DFT results

## Ta2Cu2In in P4/nmm
DFT-r2SCAN results
mass per unit volume: 12.28 g cm⁻³
formation energy ΔE_cp relative to the most competing phases: 155 meV/atom
E_coh per atom: 5.09 eV/atom
density of states at the Fermi energy: 0.63 per eV per atom

## orthorhombic W3Sc7O20 in P21212, no. 18
r²SCAN+U results
theoretical direct gap E_g^dir: 1.09 eV

## hexagonal Ir3Rh3GeAs3 in P-6m2, no. 187
DFT-r2SCAN results
mass per unit volume: 11.86 g cm⁻³
E_coh per atom: 5.30 eV/atom
density of states at the Fermi energy: 0.475 per eV per atom

## monoclinic LaCa3H9 in Cm, no. 8
DD-r²SCANH with spin-orbit coupling results
theoretical E_gap: 2.6 eV

## orthorhombic WTa2C2 in Pnma, no. 62, dilute-limit O incorporation
DFT-r2SCAN results
enthalpy of solution of O substituting for C: -2.16 eV
ΔH_sol(O on C site) at saturation: 1.76 eV
O_C defect relaxation volume ΔV_rel: -0.5 Å³

## monoclinic Mo2ZnO7(101) slab in P21, no. 4
DFT-r2SCAN results
specific surface energy: 0.3 J m-2

## tetragonal La2CaSrSb2Te2 in I4/mmm, no. 139
DFT-r2SCAN results
bulk modulus K: 46 GPa

## YAgSe2 in Pnma, As on Se's site
r²SCAN, against HSE06's band edges results
donor level below the CBM: 2.54 eV
acceptor transition level relative to the valence band maximum: 0.75 eV
deepest defect energy level (above the VBM or below the CBM, whichever is closer): 0.75 eV
defect luminescence band maximum: 1.66 eV
classical capture barrier: 2.08 eV

## Cs2TlAlF6 in Fm-3m
r²SCAN+rVV10 results
volume per atom: 18 Å3/atom

## orthorhombic Hf3UC4(021) slab in Cmmm, no. 65
RPBE results
remark: on (021), next to C, Hf and U
final-state energy E_FS for N2 dissociation (adjacent fragments, RPBE): -0.89 eV

## orthorhombic HgBa2LiPSF2 in P2221, no. 17
DFT-r2SCAN results
mass per unit volume: 5.58 g cm⁻³
formation energy ΔE_cp relative to the most competing phases: 90 meV/atom
E_coh per atom: 4.07 eV/atom

## triclinic GaCo3Y2O8 in P-1, no. 2
DFT-r2SCAN results
bulk modulus K: 155 GPa